Simulation summary

Compound & System & Functional & Remark & Result \\
\hline
Cl-terminated Si(100)-(2×1) (one Cl per dimer atom) & etch step (*Si)2(*SiCl)SiCl + HCl(g) → (*Si)2SiCl2 + *SiHCl (HCl breaking the Si-Si dimer bond; doped with P; P in place of a subsurface Si, two bonds from the site), 1.18 nm² slab model & transition-state theory on r2SCAN+rVV10 & this method missed its lab check on barriers; a state is metallic, and so sensitive to the k-mesh; for very heavy doping, and the dopant's effect is uncertain by about 0.1 eV & log base 10 of the number of barrier crossings per second per open site from the gas at 25 °C and 1 Torr -22.1; log base 10 of the number of barrier crossings per second per open site from the gas at 250 °C and 1 Torr -11.4; log base 10 of the number of barrier crossings per second per open site from the gas at 600 °C and 1 Torr -5.5; log10 of the forward rate constant (s⁻¹) at 25 °C, starting from the adsorbed reactant -16.3; log10 of the forward rate constant (s⁻¹) at 250 °C, starting from the adsorbed reactant -4.8 \\
α-cristobalite SiO$_2$(101) with single silanols (one OH per surface Si) at 4.9 per nm² & reaction O-SiMe2(NMe2)* + H → O-SiMe(NMe2)(CH2)* + H2 (hydrogen abstraction by a radical; following O-H* + SiMe2(NMe2)2 → O-SiMe2(NMe2)* + HNMe2; the grafted Si is bonded to one O of the surface), lateral cell area of 1.63 nm² & transition-state theory on r2SCAN+rVV10 & not checked against measurements & decadic logarithm of the rate per available site in 1/s, from the gas phase over the barrier, at 1 Torr and 100 °C 3.7; decadic logarithm of the rate per available site in 1/s, from the gas phase over the barrier, at 1 Torr and 200 °C 4.0; decadic logarithm of the rate per available site in 1/s, from the gas phase over the barrier, at 1 Torr and 300 °C 4.3; decadic logarithm of the rate per available site in 1/s, from the gas phase over the barrier, at 1 Torr and 400 °C 4.5 \\